DFT results

According to DFT (r2SCAN), an O atom (bonded to 2 In and 1 Ga; 3.18 Å from the defect) at interstitial H (charge +1; as a hydroxyl; nearest metals Ga at 2.4 Å, In at 2.7 Å, Zn at 2.9 Å, In at 2.9 Å and Zn at 3.2 Å) in InGaZnO4 in a low-density amorphous state at 4.75 g/cm³ (remark: not checked against measurements; a learned potential made the glass; without the cell's charged background, about 0.2 eV higher per unit of positive charge; with the core hole its sign may differ) has an initial-state O 1s binding-energy shift (relative to its element's mean in the defect-free film) of -0.26 eV and an initial-state O 1s binding-energy shift (relative to the same atom without the defect) of 0.05 eV.